Calculations on amorphous Mo<sub>54</sub>B<sub>30</sub>Ti<sub>10</sub>W<sub>6</sub> with DFT-r2SCAN (remark: a learned potential made the glass) yield a density ρ of 8.985 g/cm³, an average bond length of 2.661 Å and a formation energy E<sub>f</sub> of -0.0542 eV per atom.

Calculations on amorphous Hf<sub>0.88</sub>Al<sub>0.12</sub>O<sub>0.95</sub>N<sub>0.66</sub> with r2SCAN+rVV10 (remark: a learned potential made the glass) yield a density ρ of 9.395 g/cm³, a Young's modulus of elasticity of 166 GPa, an average coordination number of the cations of 5.82, an average bond length of 2.106 Å and a formation energy E<sub>f</sub> of -2.80 eV per atom.

With r2SCAN+rVV10, we obtain for amorphous Si85Ge15 oxide (remark: a learned potential made the glass) a density ρ of 2.479 g/cm³, a Young's modulus of elasticity of 63.4 GPa, an average coordination number of the cations of 4.03, an average bond length of 1.640 Å and a formation energy E<sub>f</sub> of -2.77 eV per atom.

With r2SCAN+rVV10, we obtain for amorphous La<sub>0.78</sub>Hf<sub>0.14</sub>Zr<sub>0.08</sub>O<sub>1.171</sub>N<sub>0.293</sub> (remark: a learned potential made the glass) a density ρ of 6.490 g/cm³, a Young's modulus of elasticity of 87.2 GPa, an average coordination number of the cations of 6.00, an average bond length of 2.398 Å and a formation energy E<sub>f</sub> of -3.23 eV per atom.

With DFT-r2SCAN, we obtain for amorphous Fe<sub>66</sub>Co<sub>24</sub>B<sub>10</sub> (remark: a learned potential made the glass) a density ρ of 7.753 g/cm³, an average coordination number of 12.5, an average bond length of 2.511 Å and a formation energy E<sub>f</sub> of 0.0669 eV per atom.

With r2SCAN+rVV10, we obtain for amorphous Ge25Si11Se64 (remark: a learned potential made the glass) a density ρ of 3.884 g/cm³, a Young's modulus of elasticity of 15.0 GPa, an average coordination number of 2.69, an average bond length of 2.360 Å and a formation energy E<sub>f</sub> of -0.256 eV per atom.

With r2SCAN+rVV10, we obtain for amorphous 63SiO<sub>2</sub>-14.4Al<sub>2</sub>O<sub>3</sub>-14.4Li<sub>2</sub>O-8.2B<sub>2</sub>O<sub>3</sub> (mol%) (remark: a learned potential made the glass) a density ρ of 2.313 g/cm³, a Young's modulus of elasticity of 65.4 GPa, an average coordination number of the cations of 3.91, an average bond length of 1.713 Å and a formation energy E<sub>f</sub> of -2.90 eV per atom.

With r2SCAN+rVV10, we obtain for amorphous Zn68Ga20In12 oxide (remark: a learned potential made the glass) a density ρ of 5.615 g/cm³, a Young's modulus of elasticity of 92.3 GPa, an average coordination number of the cations of 4.39, an average bond length of 1.989 Å and a formation energy E<sub>f</sub> of -1.67 eV per atom.

With r2SCAN+rVV10, we obtain for amorphous Si21Ge15Te56Se8 (remark: a learned potential made the glass) a density ρ of 4.672 g/cm³, a Young's modulus of elasticity of 19.9 GPa, an average coordination number of 2.71, an average bond length of 2.558 Å and a formation energy E<sub>f</sub> of -0.0137 eV per atom.

With r2SCAN+rVV10, we obtain for amorphous 50SiO<sub>2</sub>-16.7Al<sub>2</sub>O<sub>3</sub>-11.5B<sub>2</sub>O<sub>3</sub>-21.8CaO (mol%) (remark: a learned potential made the glass) a density ρ of 2.471 g/cm³, a Young's modulus of elasticity of 63.6 GPa, an average coordination number of the cations of 4.24, an average bond length of 1.825 Å and a formation energy E<sub>f</sub> of -3.03 eV per atom.

With r2SCAN+rVV10, we obtain for amorphous 78Ta<sub>2</sub>O<sub>5</sub>-22Bi<sub>2</sub>O<sub>3</sub> (mol%) (remark: a learned potential made the glass) a density ρ of 7.891 g/cm³, a Young's modulus of elasticity of 82.4 GPa, an average coordination number of the cations of 5.67, an average bond length of 2.038 Å and a formation energy E<sub>f</sub> of -2.75 eV per atom.

With DFT-r2SCAN, we obtain for amorphous Zr<sub>69</sub>W<sub>19</sub>B<sub>7</sub>P<sub>5</sub> (remark: a learned potential made the glass) a density ρ of 8.220 g/cm³, an average coordination number of 12.0, an average bond length of 3.058 Å and a formation energy E<sub>f</sub> of -0.0337 eV per atom.